Relaxed structures from a DFT study of S on N's site next to a vacancy of Al in AlN (P63mc)

They can include metastable forms and reference structures, such as a clean host or a free molecule. Learned potentials proposed many of the starting structures, and made any amorphous part.

A periodic cell (Al79N79S, charge -2), relaxed in HSE06:
159
Lattice="-12.4285 0 0 6.2142 -5.3817 9.9579 -1.5536 13.4542 0" pbc="T T T"
Al -12.424 1.811 0.015
Al -9.322 1.81 0.019
Al -6.216 1.799 0.005
Al -10.862 4.476 0.044
Al -7.776 4.489 0.005
Al -4.661 4.487 0.004
Al -1.543 4.477 0
Al -9.308 7.168 0.048
Al -6.226 7.163 0.018
Al -3.097 7.166 0.003
Al -10.865 9.866 0.005
Al -7.782 9.851 0.017
Al -1.541 9.86 0.001
Al -12.427 12.566 0.007
Al -9.319 12.561 0.006
N -10.878 4.25 1.829
N -9.124 7.294 1.832
N -10.872 -0.887 1.906
N -7.751 -0.883 1.904
N -4.65 -0.894 1.875
N -1.567 -0.909 1.87
N -9.29 1.762 1.911
N -6.207 1.797 1.904
N -3.116 1.779 1.896
N -0.029 1.755 1.906
N -1.585 4.441 1.899
N -7.76 4.478 1.901
N -4.66 4.475 1.906
N -6.174 7.16 1.908
N -3.108 7.161 1.906
N -10.855 9.922 1.904
N -7.747 9.906 1.908
N -4.652 9.856 1.878
N -1.551 9.884 1.905
S 0.313 7.001 2.037
Al -10.873 0.92 2.482
Al -7.756 0.901 2.495
Al -4.662 0.888 2.473
Al -1.564 0.878 2.472
Al -9.349 3.602 2.481
Al -6.226 3.593 2.491
Al -3.12 3.558 2.489
Al 0.027 3.583 2.482
Al -7.795 6.295 2.481
Al -4.667 6.27 2.496
Al -9.304 8.948 2.483
Al -6.22 8.957 2.467
Al -3.103 8.964 2.483
Al -4.663 11.647 2.46
Al -10.857 11.694 2.492
Al -7.753 11.67 2.475
Al -1.564 11.685 2.474
Al -1.659 6.183 2.563
Al 0.024 9.119 2.564
N -9.321 -1.784 4.394
N -6.21 -1.788 4.379
N -3.106 -1.8 4.366
N -0.005 -1.784 4.38
N -7.76 0.896 4.397
N -4.661 0.894 4.378
N -1.56 0.888 4.375
N 1.553 0.899 4.388
N -9.316 3.581 4.395
N -6.214 3.588 4.396
N -3.112 3.585 4.388
N -0.015 3.578 4.395
N -7.761 6.278 4.396
N -4.661 6.278 4.396
N -1.593 6.267 4.437
N -9.323 8.987 4.397
N -6.213 8.968 4.379
N -3.108 8.97 4.389
N -0.012 9.014 4.438
N 1.544 6.282 4.876
Al -7.761 -0.898 4.971
Al -4.657 -0.903 4.957
Al -1.56 -0.897 4.966
Al 1.551 -0.891 4.975
Al -9.321 1.801 4.971
Al -6.21 1.795 4.974
Al -3.103 1.791 4.961
Al -0.005 1.794 4.969
Al -7.783 4.493 4.972
Al -4.661 4.486 4.975
Al -1.549 4.471 5.001
Al 1.549 4.484 4.982
Al -9.326 7.177 4.98
Al -6.224 7.174 4.975
Al -3.124 7.18 5.006
Al -0.01 7.182 5.004
Al -7.768 9.866 4.966
Al -4.667 9.863 4.967
Al -1.569 9.885 5
Al 1.566 9.872 5.001
N -4.652 -0.907 6.844
N -3.095 1.797 6.848
N -6.202 -3.576 6.869
N -3.108 -3.59 6.866
N -0.017 -3.567 6.893
N 3.109 -3.582 6.897
N -7.765 -0.905 6.865
N -1.557 -0.9 6.858
N 1.552 -0.898 6.877
N -6.205 1.79 6.88
N -0.005 1.777 6.87
N 3.114 1.778 6.874
N 1.552 4.399 6.92
N -7.769 4.485 6.88
N -4.657 4.49 6.87
N -1.554 4.479 6.893
N -9.253 7.218 6.918
N -6.203 7.179 6.881
N -3.124 7.182 6.898
N -0.077 7.22 6.925
Al 1.552 6.276 7.231
Al -7.77 0.883 7.443
Al -4.628 0.879 7.434
Al -6.211 3.6 7.444
Al -6.205 -1.791 7.46
Al -3.104 -1.797 7.461
Al -0.008 -1.781 7.475
Al 3.108 -1.791 7.471
Al -1.555 0.89 7.463
Al 1.552 0.899 7.467
Al -3.108 3.583 7.469
Al -0.004 3.567 7.486
Al 3.111 3.572 7.477
Al -7.757 6.284 7.476
Al -4.665 6.28 7.477
Al -1.57 6.278 7.488
Al -6.214 8.973 7.469
Al -3.114 8.976 7.48
Al -0.014 8.984 7.482
Al 3.124 8.981 7.48
N -6.223 -1.791 9.34
N -3.088 -1.802 9.338
N -4.615 0.87 9.296
N -1.54 0.881 9.34
N 4.663 0.887 9.341
N -6.204 3.593 9.343
N -3.119 3.594 9.347
N 1.553 6.273 9.293
N -4.659 -4.477 9.371
N -1.554 -4.481 9.374
N 1.55 -4.472 9.379
N 4.665 -4.472 9.376
N 0.003 -1.79 9.371
N 3.105 -1.788 9.368
N 1.56 0.897 9.368
N -0.013 3.573 9.384
N 3.126 3.575 9.382
N -7.753 6.271 9.379
N -4.663 6.284 9.375
N -1.566 6.27 9.382
Al -6.167 1.768 9.779
Al 1.552 4.494 9.914
Al 0.015 7.162 9.91
Al 3.09 7.165 9.906
Al 3.109 -3.586 9.954

A periodic cell (Al79N79S, charge -1, net moment 1 μB), relaxed in HSE06:
159
Lattice="-12.4285 0 0 6.2142 -5.3817 9.9579 -1.5536 13.4542 0" pbc="T T T"
Al -12.425 1.809 0.019
Al -9.322 1.805 0.018
Al -6.217 1.797 0.005
Al -3.107 1.796 0.002
Al -10.864 4.463 0.038
Al -4.66 4.485 0.004
Al -1.543 4.476 0.001
Al -3.095 7.168 -0.001
Al -1.544 9.862 0
Al -12.429 12.568 0.008
Al -9.321 12.563 0.004
N -10.865 4.277 1.829
N -9.1 7.314 1.797
N -10.877 -0.886 1.907
N -7.752 -0.89 1.903
N -4.656 -0.905 1.88
N -1.568 -0.906 1.879
N -9.292 1.759 1.911
N -6.208 1.792 1.905
N -3.118 1.781 1.902
N -0.025 1.764 1.91
N -1.578 4.447 1.9
N -7.763 4.471 1.899
N -4.663 4.479 1.907
N -6.213 7.163 1.899
N -3.103 7.162 1.905
N -10.863 9.929 1.901
N -7.766 9.871 1.898
N -4.658 9.852 1.882
N -1.555 9.885 1.905
S -12.077 7.02 2.017
Al -10.876 0.918 2.486
Al -7.756 0.896 2.496
Al -4.662 0.884 2.477
Al -1.562 0.884 2.478
Al -9.352 3.586 2.485
Al -6.22 3.581 2.492
Al -3.117 3.562 2.491
Al 0.037 3.592 2.484
Al -7.75 6.235 2.52
Al -4.668 6.272 2.492
Al -9.336 9.023 2.522
Al -6.217 8.962 2.477
Al -3.103 8.966 2.487
Al -4.662 11.647 2.466
Al -10.865 11.707 2.496
Al -7.759 11.662 2.475
Al -1.567 11.687 2.48
Al -1.645 6.184 2.564
Al 0.014 9.131 2.571
N -9.322 -1.787 4.395
N -6.214 -1.798 4.375
N -3.107 -1.802 4.369
N -0.005 -1.786 4.383
N -7.761 0.893 4.397
N -4.662 0.892 4.383
N -1.558 0.89 4.381
N 1.554 0.898 4.39
N -9.316 3.579 4.397
N -6.217 3.59 4.396
N -3.11 3.588 4.39
N -0.009 3.583 4.396
N -7.769 6.279 4.4
N -4.667 6.284 4.389
N -1.584 6.273 4.432
N -9.328 8.98 4.402
N -6.217 8.966 4.38
N -3.109 8.97 4.39
N -0.012 9.013 4.439
N 1.554 6.289 4.792
Al -7.763 -0.9 4.973
Al -4.659 -0.908 4.955
Al -1.56 -0.897 4.967
Al 1.55 -0.891 4.979
Al -9.323 1.798 4.973
Al -6.213 1.794 4.973
Al -3.103 1.792 4.96
Al -0.001 1.798 4.968
Al -7.786 4.484 4.982
Al -4.661 4.489 4.971
Al -1.545 4.474 4.997
Al 1.553 4.498 4.978
Al -9.333 7.175 5.018
Al -6.222 7.176 4.985
Al -3.121 7.182 5.002
Al 0.004 7.179 5.006
Al -7.767 9.865 4.979
Al -4.666 9.863 4.971
Al -1.571 9.884 5.004
Al 1.557 9.875 5.014
N -4.656 -0.914 6.842
N -6.206 -3.582 6.873
N -3.11 -3.593 6.868
N -0.015 -3.571 6.896
N 3.11 -3.584 6.904
N -7.766 -0.906 6.866
N -1.556 -0.901 6.861
N 1.552 -0.899 6.881
N -6.208 1.792 6.881
N -3.096 1.797 6.855
N -0.001 1.78 6.873
N 3.112 1.781 6.876
N 1.554 4.418 6.918
N -7.771 4.488 6.882
N -4.658 4.494 6.867
N -1.553 4.483 6.892
N -9.264 7.212 6.932
N -6.207 7.178 6.884
N -3.122 7.182 6.894
N -0.06 7.212 6.925
Al 1.552 6.276 7.303
Al -7.774 0.882 7.44
Al -4.637 0.872 7.412
Al -1.549 0.888 7.448
Al -6.213 3.603 7.439
Al -6.208 -1.794 7.462
Al -3.105 -1.801 7.458
Al -0.006 -1.784 7.475
Al 3.108 -1.791 7.475
Al 1.554 0.897 7.465
Al -3.109 3.591 7.452
Al 0 3.572 7.477
Al 3.108 3.575 7.475
Al -7.758 6.284 7.486
Al -4.664 6.284 7.475
Al -1.567 6.282 7.483
Al -6.215 8.973 7.474
Al -3.115 8.975 7.48
Al -0.013 8.981 7.486
Al 3.121 8.982 7.493
N -6.223 -1.793 9.342
N -3.088 -1.803 9.337
N -4.624 0.862 9.284
N -1.544 0.886 9.342
N 4.662 0.886 9.341
N -6.205 3.597 9.338
N -3.119 3.591 9.346
N 1.553 6.273 9.312
N -4.66 -4.478 9.373
N -1.554 -4.483 9.374
N 1.551 -4.475 9.383
N 4.664 -4.472 9.385
N 0.002 -1.79 9.373
N 3.105 -1.789 9.373
N 1.56 0.897 9.371
N -0.011 3.575 9.379
N 3.124 3.576 9.381
N -7.755 6.273 9.384
N -4.663 6.285 9.373
N -1.566 6.271 9.381
Al -6.176 1.774 9.759
Al -3.112 1.779 9.886
Al 1.554 4.491 9.92
Al 0.012 7.165 9.92
Al 3.093 7.169 9.921
Al -1.562 -0.902 9.956
Al -0.004 1.784 9.956
Al -4.659 4.492 9.955
Al -1.562 4.476 9.955

A periodic cell (Al79N79S, charge +1, net moment 3 μB), relaxed in HSE06:
159
Lattice="-12.4285 0 0 6.2142 -5.3817 9.9579 -1.5536 13.4542 0" pbc="T T T"
Al -12.426 1.796 0.012
Al -9.32 1.788 0
Al -6.22 1.794 0.009
Al -3.113 1.801 0.018
Al -4.661 4.483 0.002
Al -1.552 4.483 0.004
Al -3.104 7.167 0.007
Al -4.664 9.857 0.011
Al -1.555 9.862 0.01
Al -12.428 12.559 0.009
Al -9.328 12.558 0.007
Al -6.224 12.561 0.014
N -9.274 7.201 1.818
N -10.877 -0.898 1.903
N -7.771 -0.903 1.905
N -4.662 -0.894 1.909
N -1.557 -0.893 1.898
N -9.32 1.786 1.899
N -6.216 1.791 1.905
N -3.107 1.8 1.912
N 0.004 1.8 1.91
N -10.862 4.483 1.884
N -7.768 4.473 1.876
N -4.659 4.484 1.904
N -1.544 4.489 1.908
N -6.196 7.179 1.879
N -3.096 7.172 1.906
N 0.007 7.184 1.884
N -10.885 9.868 1.877
N -7.756 9.873 1.883
N -4.659 9.865 1.906
N -1.556 9.868 1.904
Al -10.831 6.301 2.279
Al -7.754 6.276 2.41
Al -9.316 8.978 2.414
Al -10.873 0.895 2.49
Al -7.766 0.89 2.49
Al -4.66 0.899 2.493
Al -1.554 0.9 2.489
Al -9.311 3.576 2.48
Al -6.214 3.584 2.485
Al -3.103 3.593 2.495
Al 0.009 3.594 2.488
Al -4.655 6.278 2.483
Al -1.541 6.282 2.487
Al -6.213 8.968 2.478
Al -3.108 8.969 2.489
Al -0.003 8.98 2.484
Al -10.879 11.658 2.487
Al -7.766 11.66 2.488
Al -4.662 11.662 2.488
Al -1.559 11.665 2.487
N -7.554 6.146 4.291
N -9.329 9.219 4.295
N -9.334 -1.784 4.389
N -6.206 -1.791 4.391
N -3.109 -1.793 4.39
N -0.012 -1.779 4.387
N -7.757 0.877 4.391
N -4.653 0.897 4.393
N -1.558 0.902 4.39
N 1.551 0.895 4.39
N -9.304 3.532 4.386
N -6.206 3.568 4.388
N -3.097 3.598 4.396
N 0.013 3.592 4.394
N -4.653 6.279 4.386
N -1.542 6.29 4.393
N -6.211 8.97 4.385
N -3.113 8.971 4.391
N -0.039 9.01 4.389
S -10.478 6.507 4.542
Al -7.767 -0.911 4.979
Al -4.654 -0.892 4.979
Al -1.562 -0.89 4.975
Al 1.54 -0.893 4.979
Al -9.308 1.748 4.982
Al -6.208 1.776 4.979
Al -3.106 1.8 4.978
Al -0.005 1.781 4.975
Al -7.769 4.419 4.996
Al -4.661 4.483 4.974
Al -1.544 4.491 4.985
Al -6.175 7.204 4.999
Al -3.114 7.18 4.979
Al -7.721 9.885 5.001
Al -4.659 9.872 4.977
Al -1.586 9.898 4.983
Al 1.496 9.895 5.003
Al 1.588 4.332 5.055
Al -0.113 7.28 5.058
N -6.214 -3.59 6.885
N -3.114 -3.595 6.877
N -0.008 -3.586 6.882
N 3.092 -3.588 6.887
N -7.77 -0.907 6.879
N -4.661 -0.899 6.881
N -1.557 -0.903 6.873
N 1.55 -0.9 6.878
N -6.214 1.786 6.881
N -3.107 1.795 6.883
N 0.001 1.787 6.873
N 3.11 1.784 6.881
N 1.546 4.447 6.919
N -7.776 4.471 6.88
N -4.668 4.488 6.873
N -1.551 4.489 6.881
N -6.218 7.176 6.881
N -3.115 7.176 6.876
N -0.036 7.187 6.922
N 3.097 7.171 7.154
Al -6.214 -1.79 7.47
Al -3.107 -1.8 7.46
Al -0.003 -1.793 7.47
Al 3.1 -1.786 7.476
Al -7.768 0.886 7.468
Al -4.66 0.893 7.464
Al -1.55 0.888 7.452
Al 1.554 0.891 7.469
Al -6.212 3.579 7.462
Al -3.111 3.595 7.452
Al -0.019 3.567 7.485
Al 3.112 3.567 7.5
Al -7.729 6.246 7.487
Al 1.496 6.245 7.491
Al -4.661 6.278 7.469
Al -1.581 6.275 7.492
Al -6.216 8.969 7.483
Al -3.113 8.97 7.472
Al -0.014 8.983 7.504
Al 3.099 9.022 7.493
N -1.538 0.888 9.347
N -3.108 3.605 9.347
N -4.665 -4.486 9.376
N -1.555 -4.487 9.371
N 1.552 -4.48 9.389
N 4.657 -4.475 9.387
N -6.216 -1.797 9.368
N -3.105 -1.803 9.357
N 0.004 -1.798 9.366
N 3.108 -1.793 9.374
N -4.657 0.897 9.376
N 1.561 0.893 9.366
N 4.661 0.892 9.367
N -6.22 3.591 9.357
N -0.004 3.584 9.372
N 3.108 3.581 9.386
N -7.766 6.273 9.381
N -4.666 6.285 9.364
N -1.562 6.283 9.379
N 1.537 6.27 9.387
Al -4.655 -0.913 9.932
Al -1.551 -0.908 9.937
Al -6.223 1.801 9.932
Al -3.08 1.808 9.887
Al 0.011 1.79 9.944
Al -4.668 4.49 9.938
Al -1.551 4.49 9.949
Al 3.099 7.174 9.957

A periodic cell (Al79N79S, net moment 2 μB), relaxed in HSE06:
159
Lattice="-12.4285 0 0 6.2142 -5.3817 9.9579 -1.5536 13.4542 0" pbc="T T T"
Al -12.428 1.802 0.017
Al -9.32 1.788 0
Al -6.217 1.794 0.008
Al -3.109 1.808 0.023
Al -4.663 4.487 0.003
Al -1.553 4.484 0.003
Al -3.107 7.171 0.006
Al -4.668 9.86 0.014
Al -1.548 9.861 0.017
Al -12.423 12.554 0.017
Al -9.324 12.557 0.009
Al -6.222 12.556 0.018
N -9.279 7.198 1.807
N -10.868 -0.895 1.914
N -7.769 -0.904 1.909
N -4.669 -0.891 1.916
N -1.556 -0.894 1.864
N -9.316 1.788 1.9
N -6.219 1.794 1.907
N -3.115 1.806 1.92
N 0.011 1.803 1.917
N -10.863 4.474 1.867
N -7.771 4.473 1.871
N -4.663 4.487 1.906
N -1.545 4.489 1.908
N -6.201 7.178 1.876
N -3.101 7.169 1.906
N -0.002 7.184 1.868
N -10.885 9.865 1.876
N -7.757 9.871 1.881
N -4.662 9.857 1.913
N -1.556 9.857 1.913
Al -10.844 6.293 2.27
Al -7.761 6.277 2.409
Al -9.318 8.972 2.413
Al -10.871 0.895 2.492
Al -7.766 0.889 2.492
Al -4.663 0.9 2.495
Al -1.554 0.89 2.464
Al -9.314 3.578 2.48
Al -6.218 3.587 2.488
Al -3.105 3.595 2.497
Al 0.011 3.594 2.488
Al -4.661 6.281 2.488
Al -1.543 6.283 2.486
Al -6.216 8.966 2.483
Al -3.109 8.966 2.492
Al -0.002 8.975 2.487
Al -10.877 11.654 2.493
Al -7.766 11.656 2.493
Al -4.653 11.666 2.465
Al -1.566 11.668 2.463
N -7.55 6.145 4.284
N -9.328 9.222 4.289
N -9.332 -1.79 4.394
N -6.207 -1.795 4.395
N -3.108 -1.794 4.38
N -0.012 -1.78 4.377
N -7.758 0.877 4.393
N -4.657 0.898 4.396
N -1.558 0.9 4.378
N 1.554 0.894 4.393
N -9.304 3.534 4.385
N -6.21 3.572 4.391
N -3.099 3.601 4.398
N 0.012 3.591 4.393
N -4.657 6.281 4.389
N -1.547 6.292 4.392
N -6.216 8.967 4.389
N -3.114 8.969 4.394
N -0.036 9.007 4.391
S -10.507 6.49 4.484
Al -7.767 -0.914 4.983
Al -4.654 -0.895 4.974
Al -1.561 -0.892 4.964
Al 1.541 -0.897 4.975
Al -9.309 1.753 4.985
Al -6.211 1.78 4.981
Al -3.104 1.8 4.97
Al -0.006 1.782 4.969
Al -7.775 4.43 5.01
Al -4.664 4.487 4.977
Al -1.542 4.494 4.985
Al -6.186 7.203 5.017
Al -3.115 7.18 4.984
Al -7.729 9.876 5.017
Al -4.662 9.871 4.974
Al -1.583 9.897 4.979
Al 1.503 9.884 5.018
Al 1.587 4.345 5.056
Al -0.103 7.272 5.06
N -6.213 -3.587 6.894
N -3.113 -3.595 6.876
N -0.004 -3.587 6.881
N 3.099 -3.587 6.897
N -7.77 -0.903 6.881
N -4.661 -0.899 6.878
N -1.555 -0.903 6.866
N 1.551 -0.899 6.876
N -6.215 1.79 6.882
N -3.105 1.795 6.877
N 0.001 1.791 6.869
N 3.11 1.789 6.883
N -7.774 4.478 6.888
N -4.666 4.488 6.874
N -1.549 4.49 6.88
N 1.551 4.457 6.918
N -6.213 7.175 6.892
N -3.111 7.173 6.88
N -0.026 7.185 6.922
N 3.113 7.181 7.196
Al -1.548 0.889 7.446
Al -3.108 3.597 7.449
Al -6.217 -1.798 7.47
Al -3.106 -1.802 7.453
Al -0.001 -1.794 7.465
Al 3.104 -1.794 7.479
Al -7.769 0.889 7.467
Al -4.66 0.894 7.457
Al 1.554 0.894 7.464
Al -6.218 3.59 7.464
Al -0.008 3.579 7.482
Al 3.113 3.581 7.5
Al -7.787 6.288 7.5
Al -4.665 6.281 7.475
Al -1.565 6.279 7.493
Al 1.571 6.289 7.493
Al -6.222 8.964 7.487
Al -3.111 8.968 7.47
Al -0.003 8.978 7.504
Al 3.105 8.951 7.504
N -1.539 0.885 9.341
N -3.106 3.604 9.343
N -4.662 -4.485 9.383
N -1.553 -4.487 9.371
N 1.552 -4.479 9.394
N 4.658 -4.43 9.42
N -6.214 -1.788 9.367
N -3.102 -1.805 9.35
N 0.004 -1.797 9.364
N 3.103 -1.783 9.378
N -4.656 0.896 9.368
N 1.558 0.895 9.363
N 4.658 0.893 9.365
N -6.214 3.585 9.357
N -0.007 3.578 9.37
N 3.109 3.582 9.39
N -7.725 6.252 9.415
N -4.655 6.284 9.37
N -1.564 6.283 9.381
N 1.509 6.253 9.41
Al -4.654 -0.914 9.923
Al -1.552 -0.908 9.934
Al -6.225 1.8 9.924
Al -3.081 1.808 9.881
Al 0.008 1.79 9.941
Al -4.667 4.49 9.938
Al -1.549 4.491 9.947
Al 3.106 7.177 9.853

A periodic cell (Al79N79S, charge -1, net moment 1 μB), relaxed in HSE06:
159
Lattice="-12.4285 0 0 6.2142 -5.3817 9.9579 -1.5536 13.4542 0" pbc="T T T"
Al -12.423 1.806 0.015
Al -6.218 1.8 0.011
Al -3.112 1.813 0.025
Al -4.666 4.492 0.007
Al -1.551 4.485 0.002
Al -3.108 7.172 0.003
Al -4.67 9.854 0.011
Al -1.545 9.862 0.003
Al -12.421 12.552 0.004
Al -9.326 12.557 0.007
Al -6.226 12.555 0.019
N -1.555 -0.893 1.841
N -9.271 7.188 1.813
N -10.864 -0.893 1.906
N -7.768 -0.904 1.908
N -4.67 -0.891 1.916
N -9.315 1.791 1.898
N -6.217 1.796 1.906
N -3.116 1.808 1.92
N 0.015 1.806 1.915
N -10.862 4.478 1.869
N -7.769 4.473 1.87
N -4.663 4.488 1.906
N -1.544 4.489 1.906
N -6.196 7.182 1.87
N -3.1 7.169 1.9
N -0.001 7.183 1.864
N -10.881 9.862 1.873
N -7.755 9.869 1.88
N -4.659 9.856 1.909
N -1.554 9.857 1.903
Al -10.836 6.3 2.288
Al -9.313 8.958 2.417
Al -1.568 11.67 2.446
Al -10.866 0.897 2.488
Al -7.764 0.892 2.492
Al -4.664 0.901 2.496
Al -1.552 0.887 2.45
Al -9.305 3.587 2.487
Al -6.223 3.596 2.506
Al -3.107 3.598 2.499
Al 0.014 3.598 2.49
Al -7.742 6.273 2.525
Al -4.668 6.285 2.504
Al -1.544 6.285 2.486
Al -6.213 8.958 2.487
Al -3.107 8.965 2.487
Al -0.001 8.974 2.483
Al -10.876 11.651 2.488
Al -7.765 11.651 2.493
Al -4.648 11.665 2.452
N -7.584 6.179 4.316
N -9.333 9.23 4.288
N -9.333 -1.79 4.39
N -6.206 -1.802 4.395
N -3.103 -1.797 4.371
N -0.01 -1.774 4.365
N -7.757 0.871 4.392
N -4.653 0.888 4.395
N -1.554 0.899 4.368
N 1.56 0.898 4.389
N -9.297 3.543 4.385
N -6.195 3.545 4.398
N -3.094 3.597 4.396
N 0.014 3.592 4.392
N -4.62 6.284 4.395
N -1.555 6.292 4.39
N -6.205 8.963 4.387
N -3.107 8.973 4.391
N -0.043 9.013 4.388
S -10.555 6.505 4.503
Al -7.765 -0.918 4.979
Al -4.65 -0.903 4.968
Al -1.56 -0.891 4.955
Al 1.543 -0.892 4.968
Al -9.3 1.769 4.98
Al -6.207 1.778 4.982
Al -3.103 1.798 4.963
Al -0.003 1.784 4.961
Al 1.595 4.357 5.049
Al -7.75 4.515 4.97
Al -4.668 4.492 4.969
Al -1.542 4.497 4.982
Al -6.231 7.146 4.973
Al -3.115 7.182 4.985
Al -7.722 9.857 5.009
Al -4.663 9.862 4.968
Al -1.584 9.904 4.974
Al 1.499 9.882 5.014
Al -0.12 7.271 5.058
N -6.213 -3.59 6.89
N -3.109 -3.593 6.873
N -0.005 -3.581 6.879
N 3.095 -3.584 6.895
N -7.769 -0.906 6.88
N -4.658 -0.902 6.873
N -1.554 -0.902 6.857
N 1.551 -0.897 6.87
N -6.212 1.781 6.884
N -3.103 1.793 6.869
N 0.001 1.79 6.86
N 3.112 1.787 6.88
N -7.769 4.474 6.881
N -4.661 4.486 6.873
N -1.549 4.49 6.879
N 1.55 4.455 6.916
N -6.206 7.176 6.885
N -3.106 7.178 6.885
N -0.037 7.19 6.926
N 3.098 7.185 7.277
Al -1.547 0.889 7.442
Al -3.109 3.594 7.446
Al -6.214 -1.8 7.466
Al -3.103 -1.802 7.452
Al -0.002 -1.79 7.465
Al 3.102 -1.792 7.477
Al -7.768 0.889 7.465
Al -4.656 0.892 7.456
Al 1.555 0.897 7.461
Al -6.22 3.59 7.45
Al -0.006 3.577 7.478
Al 3.122 3.586 7.486
Al -7.782 6.286 7.463
Al -4.668 6.283 7.463
Al -1.57 6.278 7.495
Al 1.556 6.284 7.493
Al -6.218 8.955 7.472
Al -3.11 8.97 7.469
Al -0.006 8.98 7.503
Al 3.103 8.962 7.508
N -3.1 -1.801 9.348
N -1.537 0.884 9.329
N -3.103 3.598 9.342
N -4.66 -4.482 9.376
N -1.551 -4.484 9.371
N 1.551 -4.476 9.394
N 4.658 -4.412 9.423
N -6.21 -1.784 9.364
N 0.004 -1.794 9.361
N 3.1 -1.779 9.376
N -4.65 0.895 9.364
N 1.557 0.896 9.357
N 4.659 0.892 9.362
N -6.21 3.581 9.35
N -0.009 3.574 9.365
N 3.109 3.581 9.382
N -7.715 6.247 9.402
N 1.492 6.245 9.412
N -4.651 6.282 9.366
N -1.567 6.281 9.383
Al 3.106 7.175 9.791
Al -4.649 -0.91 9.927
Al -1.551 -0.899 9.947
Al -6.22 1.799 9.922
Al -3.072 1.801 9.898
Al -4.664 4.486 9.933
Al -1.548 4.486 9.948
Al -3.105 -3.59 9.956
Al 0.002 1.787 9.951

A periodic cell (Al79N79S, charge -2), relaxed in HSE06:
159
Lattice="-12.4285 0 0 6.2142 -5.3817 9.9579 -1.5536 13.4542 0" pbc="T T T"
Al -12.424 1.811 0.015
Al -9.322 1.81 0.019
Al -6.216 1.799 0.004
Al -10.862 4.476 0.044
Al -7.776 4.489 0.005
Al -4.661 4.488 0.003
Al -1.543 4.477 0
Al -9.308 7.168 0.047
Al -6.226 7.164 0.017
Al -3.096 7.167 0.002
Al -10.865 9.867 0.005
Al -7.781 9.851 0.016
Al -1.541 9.86 0
Al -12.427 12.566 0.006
Al -9.319 12.561 0.005
N -10.878 4.251 1.828
N -9.124 7.294 1.832
N -10.872 -0.886 1.906
N -7.751 -0.883 1.904
N -4.649 -0.894 1.874
N -1.567 -0.909 1.87
N -9.29 1.763 1.911
N -6.207 1.797 1.904
N -3.116 1.78 1.895
N -0.029 1.756 1.906
N -1.585 4.441 1.898
N -7.76 4.479 1.9
N -4.66 4.475 1.905
N -6.174 7.16 1.908
N -3.108 7.161 1.905
N -10.855 9.922 1.903
N -7.747 9.906 1.908
N -4.652 9.856 1.878
N -1.551 9.885 1.905
S 0.313 7.001 2.037
Al -10.873 0.92 2.482
Al -7.756 0.901 2.494
Al -4.662 0.888 2.472
Al -1.564 0.878 2.471
Al -9.349 3.603 2.48
Al -6.225 3.593 2.49
Al -3.12 3.559 2.489
Al 0.027 3.584 2.481
Al -7.795 6.295 2.48
Al -4.666 6.271 2.496
Al -9.304 8.948 2.483
Al -6.22 8.958 2.466
Al -3.103 8.964 2.482
Al -4.663 11.647 2.459
Al -10.857 11.694 2.492
Al -7.753 11.67 2.475
Al -1.564 11.685 2.474
Al -1.659 6.184 2.563
Al 0.025 9.119 2.563
N -9.321 -1.783 4.394
N -6.21 -1.787 4.378
N -3.106 -1.8 4.365
N -0.005 -1.784 4.379
N -7.76 0.897 4.397
N -4.66 0.895 4.377
N -1.56 0.888 4.374
N 1.554 0.9 4.388
N -9.316 3.581 4.395
N -6.214 3.588 4.395
N -3.111 3.585 4.388
N -0.015 3.579 4.394
N -7.761 6.278 4.396
N -4.661 6.279 4.395
N -1.593 6.268 4.436
N -9.323 8.987 4.397
N -6.213 8.968 4.379
N -3.107 8.97 4.389
N -0.012 9.015 4.437
N 1.544 6.282 4.877
Al -7.761 -0.897 4.971
Al -4.656 -0.903 4.957
Al -1.56 -0.897 4.965
Al 1.552 -0.89 4.974
Al -9.321 1.801 4.971
Al -6.21 1.796 4.974
Al -3.103 1.791 4.961
Al -0.005 1.795 4.969
Al -7.783 4.493 4.972
Al -4.661 4.487 4.974
Al -1.549 4.472 5
Al 1.549 4.484 4.982
Al -9.326 7.178 4.98
Al -6.223 7.174 4.974
Al -3.124 7.181 5.006
Al -0.01 7.182 5.004
Al -7.768 9.867 4.965
Al -4.667 9.864 4.967
Al -1.569 9.885 4.999
Al 1.566 9.872 5
N -4.652 -0.907 6.844
N -3.095 1.797 6.847
N -6.202 -3.576 6.868
N -3.108 -3.59 6.866
N -0.017 -3.567 6.892
N 3.109 -3.582 6.897
N -7.765 -0.904 6.865
N -1.557 -0.899 6.857
N 1.552 -0.897 6.877
N -6.205 1.79 6.88
N -0.005 1.777 6.87
N 3.114 1.778 6.874
N 1.552 4.399 6.92
N -7.769 4.485 6.88
N -4.657 4.49 6.869
N -1.554 4.48 6.892
N -9.253 7.218 6.918
N -6.203 7.179 6.881
N -3.124 7.183 6.897
N -0.077 7.22 6.924
Al 1.552 6.277 7.229
Al -7.77 0.884 7.443
Al -4.628 0.88 7.433
Al -6.211 3.6 7.443
Al -6.205 -1.79 7.46
Al -3.104 -1.797 7.461
Al -0.008 -1.78 7.475
Al 3.108 -1.79 7.47
Al -1.555 0.891 7.462
Al 1.552 0.899 7.467
Al -3.108 3.583 7.468
Al -0.004 3.567 7.485
Al 3.111 3.573 7.476
Al -7.757 6.285 7.476
Al -4.665 6.281 7.477
Al -1.57 6.279 7.487
Al -6.214 8.974 7.468
Al -3.114 8.976 7.48
Al -0.014 8.984 7.482
Al 3.124 8.981 7.479
N -6.223 -1.79 9.34
N -3.088 -1.801 9.338
N -4.615 0.87 9.296
N -1.54 0.881 9.339
N 4.663 0.887 9.341
N -6.204 3.593 9.343
N -3.119 3.594 9.346
N 1.553 6.273 9.293
N -4.659 -4.477 9.371
N -1.554 -4.481 9.374
N 1.55 -4.472 9.378
N 4.665 -4.471 9.376
N 0.003 -1.79 9.371
N 3.105 -1.788 9.368
N 1.56 0.897 9.367
N -0.012 3.573 9.383
N 3.126 3.575 9.381
N -7.753 6.272 9.378
N -4.663 6.285 9.374
N -1.566 6.27 9.381
Al -6.167 1.768 9.779
Al 1.552 4.495 9.913
Al 0.016 7.162 9.909
Al 3.09 7.165 9.906
Al 3.109 -3.586 9.953
